Calculated properties

Within r2SCAN+rVV10, a top Ag atom (originally bonded to 4 Cl) carrying 1 SMe2 on AgCl(100) (1.81 nm² cell) (remark: the whole slab distorted, so it may not be the real surface) is found to have a Bader charge of the Ag atom of 0.53 e, a Q_Bader(ligands, total) of 0.18 e, a distance the Ag atom is displaced outwards of 0.19 Å, a length of the shortest bond between Ag and a surface atom of 2.54 Å and a number of surface bonds retained by the Ag atom of 1.